First-principles data

DFT (r2SCAN) predicts that Mg3ScN3 (P-31m) has a heat of formation of -0.98 eV/atom.
r²SCAN+U predicts that GaFe₇Mn₂Ba₂O₁₆ (Pc) has a total magnetic moment per atom of 0.00 μB/atom.
DFT (r2SCAN) predicts that AlPtMn₂ (Pmmn) has a mean atomic volume of 14.4 Å³ per atom.
DFT (r2SCAN) predicts that Ca₂Sr₃O₅ (P2₁/m) has a heat of formation of -3.05 eV/atom.
DFT (r2SCAN) predicts that TaVGe2 (P21) has a mass per unit volume of 10.07 g/cc, an E_hull (compound itself excluded from the hull) of 97 meV per atom, an E_coh of 5.35 eV/atom and a DOS at the Fermi level of 0.40 per eV per atom.
DFT (r2SCAN) gives W₄SrGe (Pmma) a mean atomic volume of 20.3 Å³ per atom.
DFT (r2SCAN) predicts that NiNbSi (Pnma) has a mass per unit volume of 7.43 g/cc, an E_hull (compound itself excluded from the hull) of -47 meV per atom, an E_coh of 6.01 eV/atom and a DOS at the Fermi level of 0.61 per eV per atom.
r²SCAN+rVV10 predicts that MoVTi₂Te₅ (C2/m) has a mass per unit volume of 6.82 g/cc, an E_hull (compound itself excluded from the hull) of 99 meV per atom, an E_coh of 4.29 eV/atom and a DOS at the Fermi level of 0.13 per eV per atom.
r²SCAN+rVV10 gives Mg₂YPO₆ (R-3) a calculated minimum direct energy gap of 5.61 eV.
r²SCAN+rVV10 gives Pd₂AgNa₃Te₄ (Pmn2₁) a heat of formation of -0.62 eV/atom.
DFT (r2SCAN) predicts that CrV₃Zr₄As₄ (P4/mmm) has a mass per unit volume of 7.13 g/cc, an E_hull (compound itself excluded from the hull) of 28 meV per atom, an E_coh of 5.24 eV/atom and a DOS at the Fermi level of 0.52 per eV per atom.
DFT (r2SCAN) gives a MoIr₂O₆(110) slab (P4₂/mnm) a surface energy per unit area of 1.34 J m-2.
DFT (r2SCAN) gives Ba3SrTi2Tc2O12 (Pn-3m) a heat of formation of -2.92 eV/atom.
DFT (r2SCAN) gives B₄₄C₃ (P1) a calculated band gap E_g of 1.37 eV.
DFT (r2SCAN) gives Mo₆TiSe₂S₆ (R-3) a mass per unit volume of 5.93 g/cc, an E_hull (compound itself excluded from the hull) of 92 meV per atom, an E_coh of 4.86 eV/atom and a DOS at the Fermi level of 0.27 per eV per atom.
DFT (r2SCAN) predicts that FePdSi (Pnma) has a shear modulus of 57 GPa and a Young's modulus E of 153 GPa.